Crystal, System, Theory, Remark, Result
bare TiN(100) surface, "reaction [C7H8N]* + MoCl5 → Cl* + [C7H8N]MoCl4* at a full inhibitor layer of p-toluidine (bound by toluidine → C7H8N* + ½ H2; 5.6 per nm²), less one molecule per cell,, simulation cell cross-section 1.78 nm²", optB88-vdW//r2SCAN+rVV10, not checked against measurements, reaction energy between isolated reactants and isolated products 0.90 eV
amorphous SiO₂ with 4.1 OH/nm², "reaction C2F3O2* + H2O → CF3COOH + OH* at a full inhibitor layer of CF3COOH (bound by CF3COOH + OH* → C2O2F3* + H2O; 3.4 per nm²), simulation cell cross-section 1.45 nm²", rev-vdW-DF2//r2SCAN+rVV10, r2SCAN+rVV10 missed its lab check on layers' densities and losses; one patch of a glass that a learned potential made; the slab has a lower form, "energy change of reaction from isolated reactants to adsorbed products -0.42 eV; reaction energy between isolated reactants and isolated products 0.28 eV; annealed-surface reaction energy, separated reactants to separated products -0.07 eV; byproduct desorption energy, E_des 0.70 eV"
bare Cu(100), "reaction [C4H9S]* + MoCl5 → Cl* + [C4H9S]MoCl4 at a full inhibitor layer of butanethiol (bound by BuSH → C4H9S* + ½ H2; 5.9 per nm²), less one molecule per cell,, 1.01 nm² cell", rev-vdW-DF2//r2SCAN+rVV10, not checked against measurements; the reference layer relaxed to a lower form, reaction energy between isolated reactants and isolated products -0.34 eV
"O-precovered W(110) (θ = 0.5 ML, threefold hollows, 2×1 structure)", "reaction Ru(EtCp)2 → C14H17Ru* + H* (by C-H scission, on the surface's metal atoms; Ru(EtCp)2 = bis(ethylcyclopentadienyl)ruthenium) at a full inhibitor layer of aniline (bound by aniline → C6H6N* + ½ H2; 3.5 per nm²), simulation cell cross-section 1.70 nm²", optB88-vdW//r2SCAN+rVV10, "not checked against measurements; the inhibitors move aside, over an unknown barrier", energy change of reaction from isolated reactants to adsorbed products 1.59 eV
"O-Co(C₅H₅)*-modified a-HfO₂ (6.7 OH per square nanometre), the chemisorbed product of O-H* + CoCp2 → O-Co(C₅H₅)* + CpH", "reaction Co(C5H5)* + H2 → CoH* + CpH, simulation cell cross-section 1.19 nm²", r2SCAN+rVV10, not checked against measurements; one patch of a glass that a learned potential made; the precursor's own reaction is doubtful; the reference surface relaxed to a lower form, "energy change of reaction from isolated reactants to adsorbed products 0.52 eV; reaction energy between isolated reactants and isolated products 1.97 eV; byproduct desorption energy, E_des 1.45 eV"
"Si(100)-(2×1), with one OH and one H on each dimer, and every OH on the same side of the row", "reaction O-H* + Ru(tmm)(CO)3 → O-Ru(CO)3(tmm·H)* (Ru(tmm)(CO)3 = tricarbonyl(trimethylenemethane)ruthenium), 1.18 nm² cell", ωB97M-V//r2SCAN+rVV10, not checked against measurements, energy change of reaction from isolated reactants to adsorbed products -0.62 eV
clean Ru(0001) surface, "reaction Ni(dmap)2 → Ni(dmap)* + dmap* (Ni(dmap)2 = bis(1-dimethylamino-2-propoxo)nickel), simulation cell cross-section 1.57 nm²", RPBE//r2SCAN+rVV10, not checked against measurements, "ΔE_rxn (separated reactants → adsorbed products, surface annealed) -0.73 eV"
bare Mo(110), "reaction [C6H12BO2]* + MoCl5 → Cl* + [C6H12BO2]MoCl4* at a full inhibitor layer of pinacolborane (bound by HBpin → BC6H12O2* + ½ H2; 2.6 per nm²), 1.54 nm² cell", r2SCAN+rVV10, not checked against measurements, energy change of reaction from isolated reactants to adsorbed products -3.14 eV
"amorphous MoO₃ surface bearing 4.1 OH groups per square nanometer, a model of the native oxide on Mo metal", "reaction [C4H10O3P]* + Ru(tmm)(CO)3 → [C4H10O3P]Ru(tmm)(CO)2* + CO (Ru(tmm)(CO)3 = tricarbonyl(trimethylenemethane)ruthenium) at a full inhibitor layer of butylphosphonic acid (bound by BuPO3H2 + OH* → PC4H10O3* + H2O; 3.4 per nm²), less one molecule per cell,, simulation cell cross-section 1.46 nm²", rev-vdW-DF2//r2SCAN+rVV10, "not checked against measurements; its electronic state is in doubt; may be too low, as electrons probably enter the slab's coarsely sampled conduction band; one patch of a glass that a learned potential made; the reference layer relaxed to a lower form", energy change of reaction from isolated reactants to adsorbed products 0.82 eV; reaction energy between isolated reactants and isolated products 1.02 eV